At the r2SCAN+rVV10 level, C5H12ClGaO [P2_1/c, no. 14] shows a mean Bader basin volume V_Bader of Ga of 11.2 Å3, a mean Bader basin volume V_Bader of H of 7.2 Å3, a mean Bader basin volume V_Bader of C of 9.7 Å3, a mean Bader basin volume V_Bader of O of 12.9 Å3 and a mean Bader basin volume V_Bader of Cl of 34.2 Å3.